Within DD-PBE0 on HSE06 geometries, B on C's site next to O on C's site in C in Fd-3m (charge -2, spin 1/2, about C1 symmetry, nucleus: C with 3 C at 1.47 to 1.49 Å, with the most spin) is found to have an isotropic ¹³C hyperfine coupling constant of 171 MHz, an axial component b of the carbon-13 hyperfine tensor (A∥ = a + 2b) of 64.3 MHz and a spin-up minus spin-down electron count in the atom's Voronoi cell of 0.537 electrons.
A C(Si)-Mg(Si) pair in 4H-carborundum (4H polytype, charge -1, spin 1/2, on the quasi-cubic site of Si and the quasi-cubic site of Si, about C1 symmetry, nucleus: C with 3 Si at 1.82 to 1.83 Å and 1 Mg at 2.08 Å, 3.42 Å from the atom with the most spin) was studied in DD-PBE0 on HSE06 geometries (remark: rough, as it's sensitive to the k-mesh), where its isotropic ¹³C hyperfine coupling constant equals 4.30 MHz and its axial component b of the carbon-13 hyperfine tensor (A∥ = a + 2b) equals 3.05 MHz.